First-principles data

r2SCAN + a Boltzmann size-effect model run on CrB-type vanadium monoboride, (011) single crystal, transport along [100], fully diffuse surface scattering (p = 0) (remark: not checked against measurements; its bulk resistivity comes from a calculation that missed its lab check) finished: thin-film resistivity at 295 K and 5 nm thickness = 32.9 uOhm cm, thin-film resistivity at 295 K and 10 nm thickness = 23.7 uOhm cm, thin-film resistivity at 295 K and 20 nm thickness = 18.5 uOhm cm
r2SCAN + a Boltzmann size-effect model run on NiAs-type nickel bismuthide, (0001) single crystal, transport along [11-20], fully diffuse surface scattering (p = 0) (remark: not checked against measurements; its bulk resistivity comes from a calculation that missed its lab check) finished: thin-film resistivity at 295 K and 5 nm thickness = 20.0 uOhm cm, thin-film resistivity at 295 K and 10 nm thickness = 14.8 uOhm cm, thin-film resistivity at 295 K and 20 nm thickness = 12.0 uOhm cm
r2SCAN+SOC + a Boltzmann size-effect model run on ditantalum silicide (Ta2Si) (#140), no grain boundaries, completely diffuse surface scattering, orientation average (remark: not checked against measurements; its bulk resistivity comes from a calculation that missed its lab check) finished: thin-film resistivity at 295 K and 5 nm thickness = 63.9 uOhm cm, thin-film resistivity at 295 K and 10 nm thickness = 51.8 uOhm cm, thin-film resistivity at 295 K and 20 nm thickness = 45.6 uOhm cm, thin-film resistivity at 295 K and 50 nm thickness = 42.0 uOhm cm
r2SCAN+SOC + a Boltzmann size-effect model run on Rh3Hf (#221), no grain boundaries, completely diffuse surface scattering, orientation average (remark: not checked against measurements; its bulk resistivity comes from a calculation that missed its lab check) finished: thin-film resistivity at 295 K and 5 nm thickness = 19.5 uOhm cm, thin-film resistivity at 295 K and 10 nm thickness = 15.7 uOhm cm, thin-film resistivity at 295 K and 20 nm thickness = 13.6 uOhm cm, thin-film resistivity at 295 K and 50 nm thickness = 12.4 uOhm cm
r2SCAN + a Boltzmann size-effect model run on titanium carbosilicide MAX phase, (0001) surface orientation, in-plane transport direction orthogonal to [11-20], no grain boundaries, purely diffuse surface scattering (remark: not checked against measurements; its bulk resistivity comes from a calculation that missed its lab check) finished: thin-film resistivity at 295 K and 5 nm thickness = 26.3 uOhm cm, thin-film resistivity at 295 K and 10 nm thickness = 21.8 uOhm cm, thin-film resistivity at 295 K and 20 nm thickness = 19.5 uOhm cm
r2SCAN + a Boltzmann size-effect model run on epsilon1-tricopper germanide, (010) top surface, in-plane current perpendicular to [100], single crystal, fully diffuse surfaces, setting with a < b (remark: not checked against measurements; its bulk resistivity comes from a calculation that missed its lab check) finished: thin-film resistivity at 295 K and 5 nm thickness = 22.3 uOhm cm, thin-film resistivity at 295 K and 10 nm thickness = 15.8 uOhm cm, thin-film resistivity at 295 K and 20 nm thickness = 12.3 uOhm cm
PBEsol + a Boltzmann size-effect model run on Cd2Lu (#191), (10-10) single crystal, transport along [0001], fully diffuse surface scattering (p = 0) (remark: not checked against measurements; its bulk resistivity comes from a calculation that missed its lab check; the phonons aren't converged; the lattice has imaginary phonons at 295 K in one or more functionals) finished: thin-film resistivity at 295 K and 5 nm thickness = 17.3 uOhm cm, thin-film resistivity at 295 K and 10 nm thickness = 15.1 uOhm cm, thin-film resistivity at 295 K and 20 nm thickness = 14.0 uOhm cm
PBEsol + a Boltzmann size-effect model run on dizirconium silicide (Zr2Si) (#140), no grain boundaries, completely diffuse surface scattering, orientation average (remark: not checked against measurements; its bulk resistivity comes from a calculation that missed its lab check) finished: thin-film resistivity at 295 K and 5 nm thickness = 43.6 uOhm cm, thin-film resistivity at 295 K and 10 nm thickness = 33.5 uOhm cm, thin-film resistivity at 295 K and 20 nm thickness = 28.1 uOhm cm, thin-film resistivity at 295 K and 50 nm thickness = 24.9 uOhm cm